Calculated properties

| Compound | System | Theory | Remark | Result |
|---|---|---|---|---|
| reaction Ru(acac)2(CO)2* → Ru(CH3C(O)CHC(CH2)O)(acac)(CO)2* + H* on Ru(0001) precovered with 13.2 Al per nm² | 1.59 nm² cell, acac: acetylacetonate | optB88-vdW//rev-vdW-DF2 | the same calculation in rev-vdW-DF2 missed its lab check on clean surfaces' barriers; the surface itself rearranges; the search may have missed a lower arrangement of the layer | transition-state level on the energy profile, with the gas-phase reactant as zero -2.23 eV |
| Al0.75Sc0.25N:Ga (16.7 cat%), layered hexagonal structure with the layers fixed flat | wz (0001) in-plane lattice, ε_∥ = -3%, 1 SQS, Al28Sc12Ga8N48 | PBEsol | not checked against measurements | lattice constant a 3.135 Å; c 4.758 Å |
| GaEt3 adsorbed on bare cubic TaN(100), distorted | 0.65 intact molecules per nm² | vdW-DF2 | the thin slab distorts; the surface is metastable, as it has a lower form | shortest Ga_ads–N_surf bond distance 2.23 Å |
| aqueous cleavage of the Si-O bond of Si(CH2NH2)(OH)2-OSiH3 (a cluster model of a low-k film or a silane's monolayer) by HF2⁻ | associative pathway, 3 additional explicit waters, etchant concentration 1 mol/L | LC-ωPBE-D3(BJ)/SMD//B3LYP-D4 | this method missed its lab check; the change with temperature is unreliable | log10(k_Eyring/s⁻¹) per bond at 80 °C with 1 mol/L etchant 5.2 |
| silicon (100) surface in the 2×1 reconstruction with one hydrogen atom at each end of every dimer | etch step (*Si)2(*SiH)SnH + HCl(g) → (*Si)2SnHCl + *SiH2 (HCl breaking the Sn-Si dimer bond; Sn in place of the reacting Si atom), cell area 1.18 nm² | r2SCAN+rVV10 | - | length of the new tin–chlorine bond in the reaction product 2.37 Å; length of the new silicon–hydrogen bond in the reaction product 1.48 Å |
| AlAs | aluminum vacancy defect (VAl), most stable geometry for each charge state | DD-r2SCAN | the same atoms are lower as another defect; the spin is unsure; not checked against measurements | (0/1+) charge transition level above the VBM 0.18 eV; pressure coefficient of the (+1/0) transition level relative to the valence band maximum -59 meV/GPa; pressure coefficient of E_C − ε(+1/0) 41 meV/GPa |
| dried a-SiO2 substrate with strained Si exposed at the surface and free OH at 1.4 groups/nm² | reaction O-H* + HfCl4 → O-HfCl3* + HCl at a full inhibitor layer of butanethiol (bound by BuSH → C4H9S* + H*; 0.7 per nm²), lateral cell area 1.45 nm², under 10 Pa of gas | transition-state theory on r2SCAN+rVV10 | not checked against measurements; one patch of a glass that a learned potential made; the slab has a lower form; with estimated vibrations | log₁₀ of the net reaction rate per surface site (s⁻¹) at 150 °C, side reactions ignored 3.0; log₁₀ of the net reaction rate per surface site (s⁻¹) at 250 °C, side reactions ignored 2.4; log₁₀ of the net reaction rate per surface site (s⁻¹) at 350 °C, side reactions ignored 1.9 |
| wurtzite Ga0.75Sc0.25N with 8.33% Y on the cation sublattice | zero stress, one Ga32Sc12Y4N48 SQS supercell, best unconstrained minimum-energy path found for switching 48 f.u. | HSE06 on r2SCAN+rVV10 geometries | - | calculated energy band gap (at the transition state) 3.16 eV |